DFT results

Compound  Symmetry  System  Method  Result  expt.
RuMoN$_2$  P$\bar{3}$m1, #164  -  DFT-PBEsol  elastic modulus C$_{13}$ 283.6 GPa; elastic modulus C$_{33}$ 695.8 GPa; elastic modulus C$_{44}$ 179.3 GPa; Poisson's ratio (Hill) 0.348; longitudinal sound velocity v$_l$ (polycrystalline) 7.399 km/s; S-wave velocity of the polycrystalline material 3.573 km/s  -
MgGeNAs  P3m1  -  DFT-PBEsol  elastic modulus C$_{13}$ 26.70 GPa; elastic modulus C$_{33}$ 130.1 GPa; elastic modulus C$_{44}$ 16.08 GPa; Poisson's ratio (Hill) 0.293; longitudinal sound velocity v$_l$ (polycrystalline) 5.195 km/s; S-wave velocity of the polycrystalline material 2.811 km/s  -
Hf2S3Se  P3m1  -  PBE+D3(BJ)  elastic modulus C$_{13}$ 8.25 GPa; elastic modulus C$_{33}$ 43.53 GPa; elastic modulus C$_{44}$ 12.35 GPa; Poisson's ratio (Hill) 0.209  -
ordered AlAs$_{0.5}$Sb$_{0.5}$  P$\bar{4}$m2, #115  -  DFT-PBEsol  elastic modulus C$_{13}$ 46.33 GPa; elastic modulus C$_{33}$ 92.43 GPa; elastic modulus C$_{44}$ 42.71 GPa; Poisson's ratio (Hill) 0.270; H$_V$ (empirical estimate) 5.071 GPa; longitudinal sound velocity v$_l$ (polycrystalline) 5.149 km/s  -
ordered In$_{0.25}$Ga$_{0.75}$Se$_{0.75}$S$_{0.25}$  P3m1, #156  -  PBE+D3(BJ)  elastic modulus C$_{13}$ 11.35 GPa; elastic modulus C$_{33}$ 36.73 GPa; elastic modulus C$_{44}$ 10.90 GPa; Poisson's ratio (Hill) 0.242  -
ZrSiC$_2$  P6$_3$mc, #186  -  DFT-PBEsol  elastic modulus C$_{13}$ 124.5 GPa; elastic modulus C$_{33}$ 253.1 GPa; elastic modulus C$_{44}$ 16.15 GPa  -
ordered Hg$_{0.5}$Zn$_{0.5}$S  P3m1, #156  -  DFT (LDA)  elastic modulus C$_{13}$ 53.06 GPa; elastic modulus C$_{33}$ 139.4 GPa; elastic modulus C$_{44}$ 21.02 GPa; Poisson's ratio (Hill) 0.353; longitudinal sound velocity v$_l$ (polycrystalline) 4.039 km/s; S-wave velocity of the polycrystalline material 1.925 km/s  -
lanthanum lutetium oxide  P3m1, #156  -  DFT-PBEsol  elastic modulus C$_{13}$ 90.49 GPa; elastic modulus C$_{33}$ 156.2 GPa; elastic modulus C$_{44}$ 71.00 GPa; Poisson's ratio (Hill) 0.390; longitudinal sound velocity v$_l$ (polycrystalline) 4.609 km/s; S-wave velocity of the polycrystalline material 1.957 km/s  -
ScGaAl2N4  P4/mmm  -  DFT-r2SCAN  elastic modulus C$_{13}$ 171.1 GPa; elastic modulus C$_{33}$ 414.1 GPa; elastic modulus C$_{44}$ 240.3 GPa; Poisson's ratio (Hill) 0.199; longitudinal sound velocity v$_l$ (polycrystalline) 9.880 km/s; S-wave velocity of the polycrystalline material 6.055 km/s  -
ScInN2  R-3m  -  DFT-PBEsol  elastic modulus C$_{13}$ 102.3 GPa; elastic modulus C$_{33}$ 358.8 GPa; elastic modulus C$_{44}$ 86.02 GPa  -
Ba$_8$As$_4$OH$_2$  I4/mmm, #139  -  DFT-PBEsol  elastic modulus C$_{13}$ 19.28 GPa; elastic modulus C$_{33}$ 83.00 GPa; elastic modulus C$_{44}$ 13.57 GPa; Poisson's ratio (Hill) 0.283; longitudinal sound velocity v$_l$ (polycrystalline) 3.550 km/s; S-wave velocity of the polycrystalline material 1.953 km/s  -
In$_2$PBr  R3m, #160  -  DFT (LDA)  elastic modulus C$_{13}$ 13.17 GPa; elastic modulus C$_{33}$ 32.58 GPa; elastic modulus C$_{44}$ 4.91 GPa; Poisson's ratio (Hill) 0.330  -
ordered Ge$_{0.2}$Si$_{0.8}$C  I$\bar{4}$, #82  -  GFN1-xTB (tight binding)  elastic modulus C$_{13}$ 134.9 GPa; elastic modulus C$_{33}$ 318.2 GPa; elastic modulus C$_{44}$ 168.7 GPa; Poisson's ratio (Hill) 0.225; H$_V$ (empirical estimate) 19.94 GPa; longitudinal sound velocity v$_l$ (polycrystalline) 10.24 km/s  -
SnPtS$_4$  P$\bar{3}$m1, #164  -  PBE+D3(BJ)  elastic modulus C$_{13}$ 22.86 GPa; elastic modulus C$_{33}$ 29.82 GPa; elastic modulus C$_{44}$ 16.71 GPa; Poisson's ratio (Hill) 0.235  -
ordered Na$_{0.5}$Li$_{0.5}$Cl  P4/mmm, #123  -  TPSS  elastic modulus C$_{13}$ 13.45 GPa; elastic modulus C$_{33}$ 52.95 GPa; elastic modulus C$_{44}$ 15.92 GPa; Poisson's ratio (Hill) 0.232; longitudinal sound velocity v$_l$ (polycrystalline) 4.925 km/s; S-wave velocity of the polycrystalline material 2.910 km/s  -
zirconium ditelluride  P$\bar{3}$m1, #164  -  PBE+D3(BJ)  elastic modulus C$_{13}$ 16.35 GPa; elastic modulus C$_{33}$ 62.03 GPa; elastic modulus C$_{44}$ 24.82 GPa; unscreened plasma energy averaged over polarisation directions 3.157 eV; unscreened plasma energy in the basal plane 3.550 eV; intraband plasma frequency ω$_p$ (E ∥ c) 2.166 eV  -
bct tin  I4/mmm, #139  -  DFT (LDA)  elastic modulus C$_{13}$ 56.18 GPa; elastic modulus C$_{33}$ 81.07 GPa; elastic modulus C$_{44}$ 13.83 GPa; Poisson's ratio (Hill) 0.394; longitudinal sound velocity v$_l$ (polycrystalline) 3.174 km/s; S-wave velocity of the polycrystalline material 1.329 km/s  Sn (I41/amd): longitudinal speed of sound = 3320 m/s (298 K, rolled), transverse speed of sound = 1670 m/s, or 1.67 km/s (298 K, rolled); Sn (beta (white tin), I41/amd): Poisson's ratio = 0.33
PdPt  P4/mmm, #123  fixed PdNi cell  DFT-PBEsol  elastic modulus C$_{13}$ 497.7 GPa; elastic modulus C$_{33}$ 638.9 GPa; elastic modulus C$_{44}$ 231.9 GPa; Poisson's ratio (Hill) 0.379; longitudinal sound velocity v$_l$ (polycrystalline) 6.033 km/s; S-wave velocity of the polycrystalline material 2.662 km/s  -
SnSi$_{11}$  R3, #146  -  GFN1-xTB (tight binding)  elastic modulus C$_{13}$ 44.09 GPa; elastic modulus C$_{33}$ 167.3 GPa; elastic modulus C$_{44}$ 32.59 GPa  -
scandium aluminate  R3c, #161  -  DFT-PBEsol  elastic modulus C$_{13}$ 99.52 GPa; elastic modulus C$_{33}$ 251.1 GPa; elastic modulus C$_{44}$ 104.1 GPa; Poisson's ratio (Hill) 0.269; longitudinal sound velocity v$_l$ (polycrystalline) 8.951 km/s; S-wave velocity of the polycrystalline material 5.029 km/s  ScAlO3 (perovskite, Pnma): longitudinal speed of sound = 10.08 km/s (isotropic aggregate), transverse speed of sound = 5.72 km/s (isotropic aggregate value)
PbCdSSe  R3m  -  vdW-DF-C09  elastic modulus C$_{13}$ 46.66 GPa; elastic modulus C$_{33}$ 121.0 GPa; elastic modulus C$_{44}$ 29.60 GPa; Poisson's ratio (Hill) 0.332; longitudinal sound velocity v$_l$ (polycrystalline) 3.638 km/s; S-wave velocity of the polycrystalline material 1.826 km/s  -
Nb2Ge  P-3m1  -  DFT-PBEsol  elastic modulus C$_{13}$ 140.3 GPa; elastic modulus C$_{33}$ 255.9 GPa; elastic modulus C$_{44}$ 72.86 GPa; unscreened plasma energy averaged over polarisation directions 5.402 eV; unscreened plasma energy in the basal plane 5.369 eV; intraband plasma frequency ω$_p$ (E ∥ c) 5.467 eV  -
BTiN$_2$Cl  I$\bar{4}$m2, #119  -  DFT-PBEsol  elastic modulus C$_{13}$ 96.88 GPa; elastic modulus C$_{33}$ 308.1 GPa; elastic modulus C$_{44}$ 11.29 GPa; Poisson's ratio (Hill) 0.405  -
Al3P2As  P3m1  -  DFT-PBE  elastic modulus C$_{13}$ 37.40 GPa; elastic modulus C$_{33}$ 155.4 GPa; elastic modulus C$_{44}$ 40.30 GPa; Poisson's ratio (Hill) 0.252; H$_V$ (empirical estimate) 6.892 GPa; longitudinal sound velocity v$_l$ (polycrystalline) 7.050 km/s  -
NbZn  P4/mmm, #123  -  DFT-PBEsol  elastic modulus C$_{13}$ 128.8 GPa; elastic modulus C$_{33}$ 209.9 GPa; elastic modulus C$_{44}$ 131.4 GPa; unscreened plasma energy averaged over polarisation directions 5.877 eV; unscreened plasma energy in the basal plane 6.737 eV; intraband plasma frequency ω$_p$ (E ∥ c) 3.586 eV  -
titania  P4$_2$/mnm, #136  fixed SnO$_2$ cell  DFT-PBE  elastic modulus C$_{13}$ 76.49 GPa; elastic modulus C$_{33}$ 222.2 GPa; elastic modulus C$_{44}$ 75.72 GPa; Poisson's ratio (Hill) 0.158; longitudinal sound velocity v$_l$ (polycrystalline) 6.795 km/s; S-wave velocity of the polycrystalline material 4.330 km/s  unstrained TiO2 (rutile, P42/mnm): Poisson's ratio = 0.29 (isotropic polycrystalline average), longitudinal speed of sound = 9.15 km/s (polycrystal), transverse speed of sound = 5.4 km/s (single crystal)
Ge$_2$SnTiO$_6$  R3m, #160  -  DFT-PBE  elastic modulus C$_{13}$ 59.21 GPa; elastic modulus C$_{33}$ 140.2 GPa; elastic modulus C$_{44}$ 27.13 GPa; Poisson's ratio (Hill) 0.353; longitudinal sound velocity v$_l$ (polycrystalline) 5.598 km/s; S-wave velocity of the polycrystalline material 2.671 km/s  -
NbZrCN  P4/mmm, #123  -  DFT-r2SCAN  elastic modulus C$_{13}$ 127.0 GPa; elastic modulus C$_{33}$ 543.5 GPa; elastic modulus C$_{44}$ 148.4 GPa; Poisson's ratio (Hill) 0.235; longitudinal sound velocity v$_l$ (polycrystalline) 8.392 km/s; S-wave velocity of the polycrystalline material 4.941 km/s  -
ordered AlTe$_{0.5}$Se$_{0.5}$  R3m, #160  -  PBE+D3(BJ)  elastic modulus C$_{13}$ 10.81 GPa; elastic modulus C$_{33}$ 33.55 GPa; elastic modulus C$_{44}$ 9.18 GPa  -
zinc silicon nitride  R3m, #160  -  PBE+D3(BJ)  elastic modulus C$_{13}$ 91.69 GPa; elastic modulus C$_{33}$ 369.6 GPa; elastic modulus C$_{44}$ 75.04 GPa  -
SnSi4C5  R3m  -  DFT-PBE  elastic modulus C$_{13}$ 55.74 GPa; elastic modulus C$_{33}$ 471.9 GPa; elastic modulus C$_{44}$ 125.3 GPa  -
Ba$_2$TiFeO$_6$  P4/mmm, #123  -  DFT-PBEsol  elastic modulus C$_{13}$ 106.1 GPa; elastic modulus C$_{33}$ 287.4 GPa; elastic modulus C$_{44}$ 124.0 GPa; maximum atom-resolved spin moment 2.584 μ_B; Poisson's ratio (Hill) 0.230; longitudinal sound velocity v$_l$ (polycrystalline) 6.861 km/s  -